Simulation summary

r²SCAN+rVV10 predicts that tetragonal La8GaSb5 in I-4, tetragonal has a ρλ along the worst axis of 38.3 ×10⁻¹⁶ Ω m². r2SCAN predicts that orthorhombic CaLaRh2Ga4 in Amm2, orthorhombic has a ρλ along the worst axis of 19.2 ×10⁻¹⁶ Ω m². r2SCAN predicts that tetragonal Mo2Ni6Cu in P4_2/mnm, tetragonal has a ρλ along the worst axis of 32.4 ×10⁻¹⁶ Ω m². r2SCAN gives monoclinic Ni5Rh5Pt2 in C2/m, monoclinic a ρλ along the worst axis of 10.8 ×10⁻¹⁶ Ω m² and a spin polarization P of the electric current of 12 %.